Computed values

MACE-MPA-0 (machine-learned potential) gives Nb4Co3Ni3Al2 (Pm, no. 6) a bulk modulus of 188 GPa.
PET-OMat-S (machine-learned potential) predicts that Ca5YAg3 (Amm2, no. 38) has a bulk modulus of 32 GPa.